{"compound": "GaN (gallium nitride)", "system": "Fe on the Ga site (FeGa), charge 0, spin 5/2, about C3v symmetry, nucleus: Ga with 4 N at 1.94 to 1.95 Å, 3.18 Å from the atom with the most spin, mean of 3 alike", "method": "DD-PBE0 on HSE06 geometries", "remark": "the isotropic part lacks core polarization", "isotropic hyperfine parameter a(⁶⁹Ga) [MHz]": 6.89, "b(⁶⁹Ga) (axial hf term, A∥ = a + 2b) [MHz]": 1.03}